| compound | symmetry | system | functional | result |
|---|---|---|---|---|
| Sn2GeSe6 | C2/m | 2D sheet, 3 layers | PBE+D3(BJ) | mean distance to the nearest neighbour 2.645 Å; height between the outermost atoms 15.32 Å; mean spacing of the layers 6.017 Å |
| (100)-oriented Na2LiTe3 surface | Cmcm | 21.1 Å film | PBEsol | mean distance to the nearest neighbour 3.026 Å; distance between the film's outermost nuclei 18.37 Å; shortest distance between two atoms 2.964 Å |